DFT results

formula & functional & Al–Cl bond distance (reacting bond, first reactant) [Å] & Mayer bond index for the Al-Cl bond that reacts in the first reactant & Hirshfeld atomic charge on aluminum in reactant 1 [e] \\
\hline
formation of Al(CH₃)₂ and HCl from Al(CH₃)₂Cl and a free H atom via gas-phase abstraction & ωB97X-D3(BJ) & 2.11 & 1.14 & 0.58 \\